DFT results

With r²SCAN+rVV10, we obtain for hexagonal Ti3V2As3(10-10) in P63/mcm an E_vac − EF of 4.64 eV.
Calculations on tetragonal chromium monosilicide in P4/nmm with GGA-PBEsol yield a modulus of rigidity (G) of 146 GPa and a tensile modulus of 361 GPa. Measurements on CrSi (P213) find a Young's modulus of 269.78 GPa.
With r²SCAN+U, we obtain for Cu2NiO4 in C2/c a largest atomic magnetic moment of 1.68 Bohr magnetons, a saturation magnetization of 0.00 T and an energy advantage of parallel spin alignment over the best alternative arrangement of -12 meV per magnetic atom.
With r²SCAN, we obtain for monoclinic NaSrPaZrO6 in Pc an energy of the self-trapped electron level below the conduction band edge of 1.90 eV, an EST (electron) of 0.96 eV and an electron self-trapping energy at a metal or metalloid site of 0.96 eV.
With r²SCAN+U, we obtain for monoclinic V5Mo2O19 in Pm a ρ of 3.15 g/cm^3 and an energy above the lowest-energy combination of other phases of 117 meV atom⁻¹.
Calculations on monoclinic Rh2SnTe in P21/m with r²SCAN+rVV10 yield a net magnetic moment μ of 0.00 Bohr magnetons per atom.
With r²SCAN, we obtain for hexagonal Re7CN2 in P-6m2 a ρ of 18.95 g/cm^3, an energy above the lowest-energy combination of other phases of 5 meV atom⁻¹, a cohesive energy of 7.09 eV per atom and a N(EF) of 0.29 per eV per atom.
Calculations on monoclinic NiGeSb2 in P21/c with HSE yield a calculated band-gap energy of 0.00 eV.
With r²SCAN, we obtain for tetragonal TbFeSi in P4/nmm (elements: metals) a lowest energy change on exchanging the positions of two dissimilar atoms of 2.17 eV.
Calculations on trigonal WNi6Sn in P-3m1 with r²SCAN yield a ΔEf of -0.04 eV per atom.
Calculations on tetragonal TlIn7P8(110) in P-42m with the study of adsorption in HSE06 (starting from r²SCAN+rVV10's structures) (remark: on one of two sides that nearly tie) yield an energy of oxygen adsorption with the Heyd–Scuseria–Ernzerhof (HSE06) functional of 0.94 eV and a HSE06 adsorption energy difference ΔE_O* − ΔE_S* of 0.98 eV.
With r²SCAN, we obtain for orthorhombic La3AlO6 in Cmc21 a bulk elastic modulus of 125 GPa.
With r²SCAN, we obtain for AgCuI2 in I-42d a bulk elastic modulus of 36 GPa.
With r²SCAN+U, we obtain for BaMo(PO4)2 in C2/m a ΔEf of -2.70 eV per atom.
Calculations on Li2ScO2F in Pmmn with r²SCAN yield a calculated smallest valence-to-conduction band separation at the same k-point of 4.95 eV.
Calculations on (AsH3)(As4S4) in P1 with HSE yield a calculated smallest valence-to-conduction band separation at the same k-point of 2.94 eV.